DFT results

Cu₃Pd₃TiY [No. 6] by MS-PBEl → DOS within ~0.4 eV of EF 0.544 states/eV per atom